At the r2SCAN+rVV10+SOC level, trigonal Nb<sub>2</sub>ZrSe<sub>4</sub>Te<sub>2</sub> (P3m1, No. 156) shows a V/N of 24.7 Å3/atom.